Computed values

Compound & System & Theory & Remark & Result \\
\hline
gas-phase ligand-exchange reaction MoCl$_{4}$ + SiH$_{2}$I$_{2}$ → MoCl$_{3}$I + SiH$_{2}$ClI & - & ωB97M-V//ωB97X-D3(BJ) & not checked against measurements & 298 K activation enthalpy for the triplet channel measured from the separated-reactant asymptote 62.8 kJ mol⁻¹ \\
gas-phase reaction Ga(NHMe)3 → GaH(NHMe)2 + HN=CH2 & - & ωB97M-V//PBE0-D3(BJ) & not checked against measurements & one-step enthalpic barrier at 298 K 197.6 kJ mol⁻¹; Gibbs free energy of activation at 298 K and 1 bar (one step) 204 kJ mol⁻¹; Gibbs free energy of activation at 500 K and 1 bar (one step) 206 kJ mol⁻¹; Gibbs free energy of activation at 700 K and 1 bar (one step) 208 kJ mol⁻¹ \\
the gas-phase protolysis BBr3 + HI → BBr2I + HBr & - & PW6B95-D3(BJ)//ωB97X-D3(BJ) & the same calculation in ωB97M-V missed its lab check on activation energies & ΔH‡(298 K) relative to separated reactants on the singlet surface 84.3 kJ mol⁻¹ \\
the gas-phase reaction CH3C(O)OH + cyclo[OSiH2OSiH2OSiH2] → CH3C(O)OSiH2OSiH2OSiH2OH & second reactant: a molecular model of a siloxane ring of three Si; surface modeled: silica & r2SCAN-D4//ωB97X-D3(BJ) & not checked against measurements & ΔH‡(298 K) relative to separated reactants on the singlet surface 42.5 kJ mol⁻¹ \\